Calculated properties

- Ti5Se8 in C2/m, neutral selenium vacancy (VSe) (site 1 of 3), Se-rich limit, 26-atom supercell: HSE (remark: doubtful: it includes the strain energy of another functional's geometry) formation enthalpy 3.21 eV
- AgNiCa2C in P4/mmm, neutral carbon antisite on the nickel site (CNi), 30-atom supercell, elemental reference states: GGA-PBEsol formation enthalpy 0.76 eV